Task: estimate the transition-state theory with Eckart tunneling on PBE0-D3(BJ)//ωB97X-D3(BJ) result for the gas-phase reaction Nb(CH₃O)₅ + HCl → Nb(CH₃O)₄Cl + CH₃OH (remark: the same calculation in ωB97M-V missed its lab check on rates; overstated, as the saddle lies below the reactants).
Answer: log10 of the high-pressure-limit rate constant (cm³ molecule⁻¹ s⁻¹) at 100 °C -9.9, log10 of the high-pressure-limit rate constant (cm³ molecule⁻¹ s⁻¹) at 200 °C -10.6, log10 of the high-pressure-limit rate constant (cm³ molecule⁻¹ s⁻¹) at 300 °C -11.2 and log10 of the high-pressure-limit rate constant (cm³ molecule⁻¹ s⁻¹) at 400 °C -11.5

Task: estimate the transition-state theory with Eckart tunneling on ωB97M-V//ωB97X-D3(BJ) result for the gas-phase abstraction Sc(Me-amd)3 + OH → Sc(CH3NC(CH2)NCH3)(Me-amd)2 + H2O (Me-amd: N,N'-dimethylacetamidinate) (remark: not checked against measurements; overstated, as the saddle lies below the reactants).
Answer: log10 of the high-pressure-limit rate constant (cm³ molecule⁻¹ s⁻¹) at 100 °C -12.6, log10 of the high-pressure-limit rate constant (cm³ molecule⁻¹ s⁻¹) at 200 °C -12.9, log10 of the high-pressure-limit rate constant (cm³ molecule⁻¹ s⁻¹) at 300 °C -13.0 and log10 of the high-pressure-limit rate constant (cm³ molecule⁻¹ s⁻¹) at 400 °C -13.1

Q: What does transition-state theory with Eckart tunneling on r2SCAN-D4//ωB97X-D3(BJ) give for the gas-phase reaction W(OH)₂Cl₄ + H₂O → W(OH)₃Cl₃ + HCl (remark: the same calculation in ωB97M-V missed its lab check on rates)?
A: The log10 of the high-pressure-limit rate constant (cm³ molecule⁻¹ s⁻¹) at 100 °C is -22.1, the log10 of the high-pressure-limit rate constant (cm³ molecule⁻¹ s⁻¹) at 200 °C is -20.4, the log10 of the high-pressure-limit rate constant (cm³ molecule⁻¹ s⁻¹) at 300 °C is -19.2 and the log10 of the high-pressure-limit rate constant (cm³ molecule⁻¹ s⁻¹) at 400 °C is -18.4.

Task: estimate the transition-state theory with Eckart tunneling on CCSD(T)//ωB97X-D3(BJ) result for the homogeneous gas-phase silylation step MoO₂I₂ + SiHCl₃ → MoO₂(SiCl₃)I + HI (remark: not checked against measurements; its basis overbinds saddles with such heavy atoms, so the barrier is probably too low).
Answer: log10 of the high-pressure-limit rate constant (cm³ molecule⁻¹ s⁻¹) at 100 °C -37.8, log10 of the high-pressure-limit rate constant (cm³ molecule⁻¹ s⁻¹) at 200 °C -32.9, log10 of the high-pressure-limit rate constant (cm³ molecule⁻¹ s⁻¹) at 300 °C -29.7 and log10 of the high-pressure-limit rate constant (cm³ molecule⁻¹ s⁻¹) at 400 °C -27.4

Task: estimate the transition-state theory with Eckart tunneling on PW6B95-D3(BJ)//ωB97X-D3(BJ) result for the gas-phase oxidative addition of SiH₂Cl₂ to IrCl₃ to form Ir(SiH₂Cl)Cl₄ (remark: the same calculation in ωB97M-V missed its lab check on rates; overstated, as the saddle lies below the reactants; may be far slower at low pressure; strong spin-orbit coupling is left out).
Answer: log10 of the high-pressure-limit rate constant (cm³ molecule⁻¹ s⁻¹) at 100 °C -13.8, log10 of the high-pressure-limit rate constant (cm³ molecule⁻¹ s⁻¹) at 200 °C -14.1, log10 of the high-pressure-limit rate constant (cm³ molecule⁻¹ s⁻¹) at 300 °C -14.3 and log10 of the high-pressure-limit rate constant (cm³ molecule⁻¹ s⁻¹) at 400 °C -14.4

Task: estimate the transition-state theory with Eckart tunneling on ωB97M-V//ωB97X-D3(BJ) result for the gas-phase ligand exchange Ta((CH3)3CN)(N(CH3)2)3 + SiH2Cl2 → Ta((CH3)3CN)(N(CH3)2)2Cl + SiH2ClN(CH3)2 (remark: not checked against measurements; overstated, as the saddle lies below the reactants).
Answer: log10 of the high-pressure-limit rate constant (cm³ molecule⁻¹ s⁻¹) at 100 °C -16.3, log10 of the high-pressure-limit rate constant (cm³ molecule⁻¹ s⁻¹) at 200 °C -16.4, log10 of the high-pressure-limit rate constant (cm³ molecule⁻¹ s⁻¹) at 300 °C -16.4 and log10 of the high-pressure-limit rate constant (cm³ molecule⁻¹ s⁻¹) at 400 °C -16.4

Task: estimate the transition-state theory with Eckart tunneling on PBE0-D3(BJ)//ωB97X-D3(BJ) result for the abstraction reaction Ga(CH₃)₃ + CF₃ → Ga(CH₂)(CH₃)₂ + CHF₃ in the gas phase.
Answer: log10 of the high-pressure-limit rate constant (cm³ molecule⁻¹ s⁻¹) at 100 °C -16.0, log10 of the high-pressure-limit rate constant (cm³ molecule⁻¹ s⁻¹) at 200 °C -15.5, log10 of the high-pressure-limit rate constant (cm³ molecule⁻¹ s⁻¹) at 300 °C -15.2 and log10 of the high-pressure-limit rate constant (cm³ molecule⁻¹ s⁻¹) at 400 °C -14.9

Q: What does transition-state theory with Eckart tunneling on ωB97M-V//ωB97X-D3(BJ) give for RhF₆ + SiH₃N(CH₃)₂ → Rh(N(CH₃)₂)F₅ + SiH₃F (ligand exchange, gas phase) (remark: not checked against measurements; in ωB97M-V at 300 °C it's limited by collisions, so only an upper bound; needs a change of spin, so may be far slower; overstated, as the saddle lies below the reactants; a path in another spin may be far faster)?
A: The log10 k at 100 °C (quartet path, high-pressure limit, k in cm³ molecule⁻¹ s⁻¹) is -9.5, the log10 k at 200 °C (quartet path, high-pressure limit, k in cm³ molecule⁻¹ s⁻¹) is -9.5, the log10 k at 300 °C (quartet path, high-pressure limit, k in cm³ molecule⁻¹ s⁻¹) is -9.4 and the log10 k at 400 °C (quartet path, high-pressure limit, k in cm³ molecule⁻¹ s⁻¹) is -9.4.

Q: What does transition-state theory with Eckart tunneling on r2SCAN-D4//ωB97X-D3(BJ) give for the gas-phase reaction Ta(CH₃O)₂(NH₂)₃ + NH₃ → Ta(CH₃O)(NH₂)₄ + CH₃OH (remark: the same calculation in ωB97M-V missed its lab check on rates)?
A: The log10 of the high-pressure-limit rate constant (cm³ molecule⁻¹ s⁻¹) at 100 °C is -20.7, the log10 of the high-pressure-limit rate constant (cm³ molecule⁻¹ s⁻¹) at 200 °C is -19.1, the log10 of the high-pressure-limit rate constant (cm³ molecule⁻¹ s⁻¹) at 300 °C is -18.2 and the log10 of the high-pressure-limit rate constant (cm³ molecule⁻¹ s⁻¹) at 400 °C is -17.5.

Task: estimate the transition-state theory with Eckart tunneling on r2SCAN-D4//ωB97X-D3(BJ) result for the gas-phase reaction Mo((CH3)3CN)2(N(CH3)2)2 + SiH3OH → Mo((CH3)3CNH)((CH3)3CN)(N(CH3)2)2(OSiH3) (second reactant: a molecular model of a lone silanol, in its smallest model; surface modeled: silica) (remark: not checked against measurements).
Answer: log10 of the high-pressure-limit rate constant (cm³ molecule⁻¹ s⁻¹) at 100 °C -16.7, log10 of the high-pressure-limit rate constant (cm³ molecule⁻¹ s⁻¹) at 200 °C -16.5, log10 of the high-pressure-limit rate constant (cm³ molecule⁻¹ s⁻¹) at 300 °C -16.4 and log10 of the high-pressure-limit rate constant (cm³ molecule⁻¹ s⁻¹) at 400 °C -16.3

Q: What does transition-state theory with Eckart tunneling on PBE0-D3(BJ)//ωB97X-D3(BJ) give for the ligand-exchange pathway from CuCl + GeH₄ to CuH + GeH₃Cl in the gas phase (remark: not checked against measurements)?
A: The log10 of the high-pressure-limit rate constant (cm³ molecule⁻¹ s⁻¹) at 100 °C is -16.4, the log10 of the high-pressure-limit rate constant (cm³ molecule⁻¹ s⁻¹) at 200 °C is -14.8, the log10 of the high-pressure-limit rate constant (cm³ molecule⁻¹ s⁻¹) at 300 °C is -13.9 and the log10 of the high-pressure-limit rate constant (cm³ molecule⁻¹ s⁻¹) at 400 °C is -13.3.

Q: What does transition-state theory with Eckart tunneling on PBE0-D3(BJ)//ωB97X-D3(BJ) give for the abstraction reaction BCl₃ + GeH₃ → BCl₂ + GeH₃Cl in the gas phase?
A: The log10 of the high-pressure-limit rate constant (cm³ molecule⁻¹ s⁻¹) at 100 °C is -24.5, the log10 of the high-pressure-limit rate constant (cm³ molecule⁻¹ s⁻¹) at 200 °C is -22.1, the log10 of the high-pressure-limit rate constant (cm³ molecule⁻¹ s⁻¹) at 300 °C is -20.5 and the log10 of the high-pressure-limit rate constant (cm³ molecule⁻¹ s⁻¹) at 400 °C is -19.4.

Task: estimate the transition-state theory with Eckart tunneling on r2SCAN-D4//ωB97X-D3(BJ) result for the gas-phase abstraction Rh(EtCp)(CO)2 + H → Rh(cyclo[C(CHCH3)CHCHCHCH])(CO)2 + H2 (remark: not checked against measurements).
Answer: log10 of the high-pressure-limit rate constant (cm³ molecule⁻¹ s⁻¹) at 100 °C -10.2, log10 of the high-pressure-limit rate constant (cm³ molecule⁻¹ s⁻¹) at 200 °C -10.3, log10 of the high-pressure-limit rate constant (cm³ molecule⁻¹ s⁻¹) at 300 °C -10.4 and log10 of the high-pressure-limit rate constant (cm³ molecule⁻¹ s⁻¹) at 400 °C -10.4

Task: estimate the transition-state theory with Eckart tunneling on r2SCAN-D4//ωB97X-D3(BJ) result for the gas-phase reaction NiCl₂ + HI → NiClI + HCl (remark: the same calculation in ωB97M-V missed its lab check on rates; overstated, as the saddle lies below the reactants).
Answer: log10 of the high-pressure-limit rate constant (cm³ molecule⁻¹ s⁻¹) at 100 °C -9.6, log10 of the high-pressure-limit rate constant (cm³ molecule⁻¹ s⁻¹) at 200 °C -9.5, log10 of the high-pressure-limit rate constant (cm³ molecule⁻¹ s⁻¹) at 300 °C -9.5 and log10 of the high-pressure-limit rate constant (cm³ molecule⁻¹ s⁻¹) at 400 °C -9.5

Task: estimate the transition-state theory with Eckart tunneling on PBE0-D3(BJ)//ωB97X-D3(BJ) result for the gas-phase oxidative addition Ir(EtCp)(CO) + CH3OH → IrH(CH3O)(EtCp)(CO) (remark: the same calculation in ωB97M-V missed its lab check on rates; needs a change of spin, so may be far slower; overstated, as the saddle lies below the reactants; may be far slower at low pressure; a path in another spin may be far faster; strong spin-orbit coupling is left out).
Answer: log10 of the singlet-channel high-pressure limiting rate coefficient in cm³ molecule⁻¹ s⁻¹ at 100 °C -10.5, log10 of the singlet-channel high-pressure limiting rate coefficient in cm³ molecule⁻¹ s⁻¹ at 200 °C -11.5, log10 of the singlet-channel high-pressure limiting rate coefficient in cm³ molecule⁻¹ s⁻¹ at 300 °C -12.2 and log10 of the singlet-channel high-pressure limiting rate coefficient in cm³ molecule⁻¹ s⁻¹ at 400 °C -12.6

Q: What does transition-state theory with Eckart tunneling on r2SCAN-D4//ωB97X-D3(BJ) give for the gas-phase protolysis SiCl(CH3)3 + CH3C(O)OH → Si(CH3)3(OC(CH3)(O)) + HCl (remark: the same calculation in ωB97M-V missed its lab check on rates)?
A: The log10 of the high-pressure-limit rate constant (cm³ molecule⁻¹ s⁻¹) at 100 °C is -27.2, the log10 of the high-pressure-limit rate constant (cm³ molecule⁻¹ s⁻¹) at 200 °C is -24.7, the log10 of the high-pressure-limit rate constant (cm³ molecule⁻¹ s⁻¹) at 300 °C is -23.0 and the log10 of the high-pressure-limit rate constant (cm³ molecule⁻¹ s⁻¹) at 400 °C is -21.9.